Si(110), with one H on each top Si atom, after replacing 4.8 H per nm² by Cl, removal of one surface atom as SiCl4(g), 1.25 nm² cell
functional: r2SCAN+rVV10
remark: not checked against measurements; an upper bound
removal energy (at the easiest site found, with any ligands taken from the surface): 5.63 eV

O adsorbed on clean Cu(110), coverage 22.3 nm⁻², removal of one surface atom as CuO(g), periodic surface cell, 0.72 nm² in area
functional: rev-vdW-DF2//r2SCAN+rVV10
remark: not checked against measurements; a rebuilt layer, which a real surface needn't reach; an upper bound; r2SCAN+rVV10's magnetism here may be an artefact
removal energy (at the easiest site found, with any ligands taken from the surface): 5.13 eV